First-principles data

* Hf2TiPt9 (P-3m1): r²SCAN density of states within about 0.4 eV of the Fermi level 0.424 states/eV per atom, highest zone-centre vibration of the computed cell 200.7 cm⁻¹, energy of mixing from TiPt3 and HfPt3 in the Pm-3m structure 6.881 meV/atom
* Nb3CuAu2Zn6 (Cmmm), -1.2% uniaxial strain along [010]: optB88-vdW density of states within about 0.4 eV of the Fermi level 0.411 states/eV per atom
* TaMnIr2 (P4/mmm): TASK density of states within about 0.4 eV of the Fermi level 0.605 states/eV per atom, spin polarisation near the Fermi level -17.76 %, largest spin moment on one atom 3.665 μB
* SrCa3Rh4Sn4 (I4mm): r²SCAN+D3(BJ)-ATM density of states within about 0.4 eV of the Fermi level 0.618 states/eV per atom, energy of mixing from SrRhSn and CaRhSn in the P4/nmm structure 5.218 meV/atom